Formula & Case & Method & Remark & Result \\
\hline
SiN:H (amorphous, H content 20 at.%, model Si44N62H26) & one NH3 molecule, at rest in the deepest energy well of a single cell, centered 2 Å from the closest atom of the undisturbed matrix, with a closest contact of 1.86 Å between N and H & r2SCAN+rVV10 & the glass is a bond-switching model; for the intact gas, which may also react with the glass & harmonic wavenumber of the guest with the glass held still (highest mode) 3540 cm-1; harmonic wavenumber of the guest with the glass held still (2nd highest mode) 3520 cm-1; harmonic wavenumber of the guest with the glass held still (3rd highest mode) 3410 cm-1; harmonic wavenumber of the guest with the glass held still (4th highest mode) 1640 cm-1; harmonic wavenumber of the guest with the glass held still (5th highest mode) 1620 cm-1; harmonic wavenumber of the guest with the glass held still (6th highest mode) 1120 cm-1 \\
a-Ga2O3 & one He atom, at rest in the deepest energy well of a single cell, centered 2.3 Å from the closest atom of the undisturbed matrix, with a closest contact of 2.38 Å between He and O & r2SCAN+rVV10 & a learned potential made the glass & harmonic wavenumber of the guest with the glass held still (highest mode) 410 cm-1; harmonic wavenumber of the guest with the glass held still (2nd highest mode) 270 cm-1; harmonic wavenumber of the guest with the glass held still (3rd highest mode) 180 cm-1 \\
a-Si:H (10% H, H12Si108 cell) & one Ne atom, TS geometry, diffusion bottleneck of a single cell, 16-atom Si ring, center 1.38 Å from the nearest atom of the guest-free host, shortest contact d(Ne–H) = 2.00 Å & r2SCAN+rVV10 & a learned potential made the glass & harmonic wavenumber of the guest with the glass held still (highest mode) 280 cm-1; harmonic wavenumber of the guest with the glass held still (2nd highest mode) 170 cm-1 \\
amorphous SiOC (9 at.% C, no H, modeled as Si42C10O64) & one Ar atom, diffusion-path bottleneck for a single cell, surrounding ring of 12 Si, 1 C and 11 O, nearest atom of the undisturbed glass 2.79 Å from the centre, closest gas–glass pair Ar–O at 2.88 Å, evaluated at the transition state & r2SCAN+rVV10 & the glass is a bond-switching model; the top is approximate, as no saddle converged & harmonic wavenumber of the guest with the glass held still (highest mode) 140 cm-1; harmonic wavenumber of the guest with the glass held still (2nd highest mode) 70 cm-1 \\
a-Al2O3 & one N2 molecule, transition state at a single cell's bottleneck: centre to nearest atom of the empty glass 0.73 Å, shortest guest–glass separation N···O 1.95 Å & r2SCAN+rVV10 & a learned potential made the glass; bonds of the glass change; for the intact gas, which may also react with the glass; the gas is partly an ion, which semilocal DFT favours; one of the path's saddles is unconfirmed, so the barrier may be too low; a lower path may be missing & harmonic wavenumber of the guest with the glass held still (highest mode) 2150 cm-1; harmonic wavenumber of the guest with the glass held still (2nd highest mode) 560 cm-1; harmonic wavenumber of the guest with the glass held still (3rd highest mode) 400 cm-1; harmonic wavenumber of the guest with the glass held still (4th highest mode) 270 cm-1; harmonic wavenumber of the guest with the glass held still (5th highest mode) 240 cm-1 \\
a-C:H with 36 at.% H (modeled as C96H54) & one H2O molecule, at one cell's bottleneck, in a ring of 24 C atoms, centred 1.65 Å from the nearest atom of the undisturbed glass, closest contact H to C 1.77 Å, at the transition state & r2SCAN+rVV10 & the glass is a bond-switching model; for the intact gas, which may also react with the glass & harmonic wavenumber of the guest with the glass held still (7th highest mode) 370 cm-1; harmonic wavenumber of the guest with the glass held still (8th highest mode) 110 cm-1 \\
carbon-doped oxide (SiCOH) with one CH3 for every three Si (amorphous Si30C10O55H30 model) & one NH3 molecule, at rest in the deepest energy well of a single cell, centered 2.22 Å from the closest atom of the undisturbed matrix, with a closest contact of 2.01 Å between N and Si & r2SCAN+rVV10 & the glass is a bond-switching model & harmonic wavenumber of the guest with the glass held still (7th highest mode) 740 cm-1; harmonic wavenumber of the guest with the glass held still (8th highest mode) 730 cm-1; harmonic wavenumber of the guest with the glass held still (9th highest mode) 410 cm-1; harmonic wavenumber of the guest with the glass held still (10th highest mode) 250 cm-1; harmonic wavenumber of the guest with the glass held still (11th highest mode) 220 cm-1; harmonic wavenumber of the guest with the glass held still (12th highest mode) 200 cm-1 \\
densified amorphous SiO2 & one Ne atom, at one cell's bottleneck, in a ring of 8 Si and 8 O atoms, centred 1.85 Å from the nearest atom of the undisturbed glass, closest contact Ne to O 2.28 Å, at the transition state & r2SCAN+rVV10 & the glass is a bond-switching model & harmonic wavenumber of the guest with the glass held still (highest mode) 340 cm-1; harmonic wavenumber of the guest with the glass held still (2nd highest mode) 200 cm-1 \\
amorphous SiBCN network in which 8% of the atoms are hydrogen (simulation cell Si28B24N54C8H10) & one CO molecule, at one cell's bottleneck, in a ring of 4 Si, 4 B, 2 C and 6 N atoms, centred 1.84 Å from the nearest atom of the undisturbed glass, closest contact O to H 1.88 Å, at the transition state & r2SCAN+rVV10 & the glass is a bond-switching model; for the intact gas, which may also react with the glass & harmonic wavenumber of the guest with the glass held still (highest mode) 2010 cm-1; harmonic wavenumber of the guest with the glass held still (2nd highest mode) 350 cm-1; harmonic wavenumber of the guest with the glass held still (3rd highest mode) 310 cm-1; harmonic wavenumber of the guest with the glass held still (4th highest mode) 250 cm-1; harmonic wavenumber of the guest with the glass held still (5th highest mode) 130 cm-1 \\
bridged organosilica glass (SiCOH) with 25% CH2 and 75% O bridges (simulated as Si32C16O48H32) & one Ne atom, at rest in the deepest energy well of a single cell, centered 2.73 Å from the closest atom of the undisturbed matrix, with a closest contact of 2.74 Å between Ne and H & r2SCAN+rVV10 & the glass is a bond-switching model & harmonic wavenumber of the guest with the glass held still (highest mode) 90 cm-1; harmonic wavenumber of the guest with the glass held still (2nd highest mode) 60 cm-1; harmonic wavenumber of the guest with the glass held still (3rd highest mode) 30 cm-1 \\
a-Si2N2O & one H2O molecule, diffusion-path bottleneck for a single cell, surrounding ring of 7 Si, 6 N and 1 O, nearest atom of the undisturbed glass 0.96 Å from the centre, closest gas–glass pair H–O at 1.38 Å, evaluated at the transition state & r2SCAN+rVV10 & a learned potential made the glass; for the intact gas, which may also react with the glass & harmonic wavenumber of the guest with the glass held still (highest mode) 3160 cm-1; harmonic wavenumber of the guest with the glass held still (2nd highest mode) 2730 cm-1; harmonic wavenumber of the guest with the glass held still (3rd highest mode) 1680 cm-1; harmonic wavenumber of the guest with the glass held still (4th highest mode) 980 cm-1; harmonic wavenumber of the guest with the glass held still (5th highest mode) 900 cm-1; harmonic wavenumber of the guest with the glass held still (6th highest mode) 850 cm-1 \\
FSG (SiOF) with 7 at.% F (modeled as Si36F8O68) & one NO molecule, bottleneck in one amorphous cell, ringed by 9 Si and 9 O atoms, centred 1.58 Å from the closest atom of the unperturbed matrix, shortest contact d(N–F) = 2.38 Å, at the TS & r2SCAN+rVV10 & the glass is a bond-switching model; the search can miss sites where the gas takes an electron or reacts; a lower path may be missing & harmonic wavenumber of the guest with the glass held still (highest mode) 1990 cm-1; harmonic wavenumber of the guest with the glass held still (2nd highest mode) 280 cm-1; harmonic wavenumber of the guest with the glass held still (3rd highest mode) 270 cm-1; harmonic wavenumber of the guest with the glass held still (4th highest mode) 190 cm-1; harmonic wavenumber of the guest with the glass held still (5th highest mode) 110 cm-1 \\
OSG (SiCOH) with two methyl groups per three Si atoms (modeled as Si27C18O45H54) & one NH3 molecule, TS structure, migration bottleneck in one model cell, d(center–nearest atom) = 1.82 Å in the pristine glass, shortest contact r(H···H) = 2.22 Å & r2SCAN+rVV10 & the glass is a bond-switching model & harmonic wavenumber of the guest with the glass held still (highest mode) 3560 cm-1; harmonic wavenumber of the guest with the glass held still (2nd highest mode) 3550 cm-1; harmonic wavenumber of the guest with the glass held still (3rd highest mode) 3440 cm-1; harmonic wavenumber of the guest with the glass held still (4th highest mode) 1660 cm-1; harmonic wavenumber of the guest with the glass held still (5th highest mode) 1640 cm-1; harmonic wavenumber of the guest with the glass held still (6th highest mode) 1110 cm-1 \\
a-TiO2 & one Ne atom, at rest in the deepest energy well of a single cell, centered 2.33 Å from the closest atom of the undisturbed matrix, with a closest contact of 2.44 Å between Ne and O & r2SCAN+rVV10 & a learned potential made the glass & harmonic wavenumber of the guest with the glass held still (highest mode) 240 cm-1; harmonic wavenumber of the guest with the glass held still (2nd highest mode) 150 cm-1; harmonic wavenumber of the guest with the glass held still (3rd highest mode) 120 cm-1 \\
a-Al2SiO5 & one triplet O2 molecule, at one cell's bottleneck, in a ring of 2 Al, 3 Si and 5 O atoms, centred 1.64 Å from the nearest atom of the undisturbed glass, closest contact O to Al 2.01 Å, at the transition state & r2SCAN+rVV10 & a learned potential made the glass; the search can miss sites where the gas takes an electron or reacts & harmonic wavenumber of the guest with the glass held still (highest mode) 1370 cm-1; harmonic wavenumber of the guest with the glass held still (2nd highest mode) 390 cm-1; harmonic wavenumber of the guest with the glass held still (3rd highest mode) 340 cm-1; harmonic wavenumber of the guest with the glass held still (4th highest mode) 290 cm-1; harmonic wavenumber of the guest with the glass held still (5th highest mode) 280 cm-1 \\
amorphous Si3N4 & one Ar atom, at one cell's lowest site, centred 2.69 Å from the nearest atom of the undisturbed glass, closest contact Ar to N 2.77 Å, at rest & r2SCAN+rVV10 & a learned potential made the glass & harmonic wavenumber of the guest with the glass held still (highest mode) 240 cm-1; harmonic wavenumber of the guest with the glass held still (2nd highest mode) 200 cm-1; harmonic wavenumber of the guest with the glass held still (3rd highest mode) 110 cm-1 \\
amorphous SiO2 containing one OH for every six silicon atoms (simulated as Si36O75H6) & one CO2 molecule, lowest-energy interstitial site of one cell, centre 3.02 Å from the nearest pristine host atom, shortest nonbonded contact O···O 2.83 Å, static configuration & r2SCAN+rVV10 & the glass is a bond-switching model & harmonic wavenumber of the guest with the glass held still (7th highest mode) 90 cm-1; harmonic wavenumber of the guest with the glass held still (8th highest mode) 90 cm-1; harmonic wavenumber of the guest with the glass held still (9th highest mode) 60 cm-1 \\
a-Si4O5N2 & one Cl2 molecule, at rest in the deepest energy well of a single cell, centered 2.89 Å from the closest atom of the undisturbed matrix, with a closest contact of 3.02 Å between Cl and O & r2SCAN+rVV10 & a learned potential made the glass; for the intact gas, which may also react with the glass & harmonic wavenumber of the guest with the glass held still (highest mode) 540 cm-1; harmonic wavenumber of the guest with the glass held still (2nd highest mode) 140 cm-1; harmonic wavenumber of the guest with the glass held still (3rd highest mode) 120 cm-1; harmonic wavenumber of the guest with the glass held still (4th highest mode) 90 cm-1; harmonic wavenumber of the guest with the glass held still (5th highest mode) 80 cm-1; harmonic wavenumber of the guest with the glass held still (6th highest mode) 40 cm-1 \\
organosilica glass (SiCOH) with equimolar CH3 and Si (model composition Si22C22O33H66) & one CH4 molecule, lowest-energy interstitial site of one cell, centre 2.64 Å from the nearest pristine host atom, shortest nonbonded contact H···H 2.31 Å, static configuration & r2SCAN+rVV10 & the glass is a bond-switching model & harmonic wavenumber of the guest with the glass held still (13th highest mode) 140 cm-1; harmonic wavenumber of the guest with the glass held still (14th highest mode) 120 cm-1; harmonic wavenumber of the guest with the glass held still (15th highest mode) 100 cm-1 \\
a-Ta2O5 & one H2O molecule, at rest in the deepest energy well of a single cell, centered 2.3 Å from the closest atom of the undisturbed matrix, with a closest contact of 1.75 Å between H and O & r2SCAN+rVV10 & a learned potential made the glass; for the intact gas, which may also react with the glass & harmonic wavenumber of the guest with the glass held still (7th highest mode) 480 cm-1; harmonic wavenumber of the guest with the glass held still (8th highest mode) 270 cm-1; harmonic wavenumber of the guest with the glass held still (9th highest mode) 190 cm-1 \\
amorphous Si36N22C28H54 (SiCN:H, [H] = 39 at.%) & one Xe atom, transition state at a single cell's bottleneck: centre to nearest atom of the empty glass 2.03 Å, shortest guest–glass separation Xe···H 2.32 Å & r2SCAN+rVV10 & the glass is a bond-switching model & harmonic wavenumber of the guest with the glass held still (highest mode) 130 cm-1; harmonic wavenumber of the guest with the glass held still (2nd highest mode) 90 cm-1 \\
borophosphosilicate glass with a 3:2:14 molar ratio of boron to phosphorus to silicon (model composition Si28B6P4O75) & one Ar atom, at rest in the deepest energy well of a single cell, centered 3.11 Å from the closest atom of the undisturbed matrix, with a closest contact of 3.14 Å between Ar and O & r2SCAN+rVV10 & the glass is a bond-switching model & harmonic wavenumber of the guest with the glass held still (highest mode) 100 cm-1; harmonic wavenumber of the guest with the glass held still (2nd highest mode) 90 cm-1; harmonic wavenumber of the guest with the glass held still (3rd highest mode) 60 cm-1 \\
hydrogenated amorphous silicon carbonitride (SiCN:H) with 21% H (modelled as Si46N32C26H28) & one HF molecule, at one cell's bottleneck, centred 1.75 Å from the nearest atom of the undisturbed glass, closest contact F to H 1.82 Å, at the transition state & r2SCAN+rVV10 & the glass is a bond-switching model; for the intact gas, which may also react with the glass; the gas reacts beyond the saddle; one of the path's saddles is unconfirmed, so the barrier may be too low & harmonic wavenumber of the guest with the glass held still (highest mode) 3650 cm-1; harmonic wavenumber of the guest with the glass held still (2nd highest mode) 660 cm-1; harmonic wavenumber of the guest with the glass held still (3rd highest mode) 310 cm-1; harmonic wavenumber of the guest with the glass held still (4th highest mode) 260 cm-1; harmonic wavenumber of the guest with the glass held still (5th highest mode) 100 cm-1 \\
phosphosilicate glass (PSG) with P:Si = 1:8 (Si32P4O74 model) & one NO molecule, diffusion-path bottleneck for a single cell, surrounding ring of 9 Si, 1 P and 10 O, nearest atom of the undisturbed glass 2.25 Å from the centre, closest gas–glass pair N–O at 2.37 Å, evaluated at the transition state & r2SCAN+rVV10 & the glass is a bond-switching model; the search can miss sites where the gas takes an electron or reacts & harmonic wavenumber of the guest with the glass held still (highest mode) 1900 cm-1; harmonic wavenumber of the guest with the glass held still (2nd highest mode) 310 cm-1; harmonic wavenumber of the guest with the glass held still (3rd highest mode) 260 cm-1; harmonic wavenumber of the guest with the glass held still (4th highest mode) 240 cm-1; harmonic wavenumber of the guest with the glass held still (5th highest mode) 170 cm-1 \\